DFT results

Within r2SCAN meta-GGA, Co₂Ni₂Ge (cobalt nickel germanide) (R3̄m, #166) is found to have a formation energy of -0.05 eV per atom. Within r2SCAN meta-GGA, TaReO6 (Pc) is found to have a formation energy of -2.23 eV per atom. Within SCAN, LaMnSi₃ (lanthanum manganese silicide) (I4mm, #107) is found to have a formation energy of -0.40 eV per atom. Tc₃P (technetium phosphide) (C2/m, #12) was studied in r2SCAN meta-GGA, where its formation energy equals -0.34 eV per atom. Within r2SCAN meta-GGA, Sc₂Ti₂C₃ (scandium titanium carbide) (C2/m, #12) is found to have a formation energy of -0.76 eV per atom. NaZnHTe (P2₁/m, #11) was studied in r2SCAN+rVV10, where its formation energy equals -0.48 eV per atom. Within r2SCAN meta-GGA, CaTh₄N₄ (calcium thorium nitride) (I4/m, #87) is found to have a formation energy of -1.40 eV per atom. Mg₄CdTe₅ (magnesium cadmium telluride) (I4̄, #82) was studied in r2SCAN+rVV10, where its formation energy equals -0.93 eV per atom. Hf₄C₃ (hafnium carbide) (Pm3̄m, #221) was studied in r2SCAN meta-GGA, where its formation energy equals -0.85 eV per atom. Within r2SCAN meta-GGA, HfZrS₃ (hafnium zirconium sulfide) (C2/m, #12) is found to have a formation energy of -1.82 eV per atom. Within r2SCAN meta-GGA, BaSr3In2O6Cl2 (P21) is found to have a formation energy of -2.58 eV per atom. Hf₃Zr₅O₁₅ (hafnium zirconium oxide) (P1, #1) was studied in r2SCAN meta-GGA, where its formation energy equals -3.64 eV per atom. Within r2SCANh, Sr23AgW7TcO48 (P-1) is found to have a formation energy of -2.85 eV per atom. Rb₂Ta₂MoTeO₁₂ (C2, #5) was studied in HSE06 hybrid DFT, where its formation energy equals -2.19 eV per atom. Within r2SCAN+rVV10, SrMgSbCl (P63mc) is found to have a formation energy of -1.58 eV per atom. Within r2SCAN meta-GGA, CrNb5O6 (P4/mmm) is found to have a formation energy of -2.14 eV per atom. RhPt3P8 (R-3) was studied in r2SCAN meta-GGA, where its formation energy equals -0.74 eV per atom. Within r2SCAN+rVV10, NaMg₂GaTe₄ (sodium magnesium gallium telluride) (Pmn2₁, #31) is found to have a formation energy of -0.84 eV per atom. Within r2SCAN+U, CsCuMo3O10 (Pnma) is found to have a formation energy of -1.88 eV per atom. Within r2SCAN meta-GGA, Cd₁₇Al₂Si₆O₃₂ (P1̄, #2) is found to have a formation energy of -2.00 eV per atom. Within r2SCAN meta-GGA, Gd₃Al₅O₁₂ garnet is found to have a formation energy of -3.52 eV per atom. Within r2SCAN meta-GGA, GaZr₄Se₄S₄ (F4̄3m, #216) is found to have a formation energy of -1.51 eV per atom. Sr₇Sc₁₆CrSe₃₂ (strontium scandium chromium selenide) (P1̄, #2) was studied in HSEsol, where its formation energy equals -1.99 eV per atom. Within r2SCAN meta-GGA, Y₄O₄(O₂)F₂ (R3̄m, #166) is found to have a formation energy of -3.65 eV per atom. Within r2SCAN+rVV10, CsAgZrTe₂S (Pnma, #62) is found to have a formation energy of -1.17 eV per atom. Within r2SCAN meta-GGA, La2CeYTi2O10 (Pm) is found to have a formation energy of -3.67 eV per atom. Within r2SCAN+rVV10, Nb₅V₇O₃₀ (niobium vanadium oxide) (Pm, #6) is found to have a formation energy of -2.65 eV per atom. Within r2SCAN meta-GGA, Hf5Ru3 (P4/mmm) is found to have a formation energy of -0.60 eV per atom. Within r2SCAN meta-GGA, NaAg₃Bi₃AuCr₁₆O₅₆ (I4, #79) is found to have a formation energy of -1.58 eV per atom. Na₂TlVO₄ (sodium thallium vanadium oxide) (I4̄2m, #121) was studied in r2SCAN meta-GGA, where its formation energy equals -2.11 eV per atom. Within HSE06 hybrid DFT, Ni2Cu2Zn3Sn (I-42d) is found to have a formation energy of -0.15 eV per atom. Within r2SCAN+rVV10, CsSc₆Mg₆B₁₈ (cesium scandium magnesium boride) (P6̄2m, #189) is found to have a formation energy of -0.54 eV per atom.